{"compound": "Ag₂Tl₃Zn₃", "space_group": "R32, rhombohedral", "method": "HSE06 hybrid DFT", "formation energy [eV per atom]": 0.16}
{"compound": "MoSe₈Ti₃", "space_group": "P3̄m1, trigonal", "method": "HSE06 hybrid DFT", "remark": "doubtful: it includes the strain energy of another functional's geometry", "formation energy [eV per atom]": -1.04}
{"compound": "ZrAuCuIn", "space_group": "F-43m", "method": "HSE06 hybrid DFT", "remark": "doubtful: it includes the strain energy of another functional's geometry", "formation energy [eV per atom]": -0.40}
{"compound": "InSSbTe₂", "space_group": "Imm2, orthorhombic", "method": "HSE06 hybrid DFT", "remark": "doubtful: it includes the strain energy of another functional's geometry", "formation energy [eV per atom]": -0.06}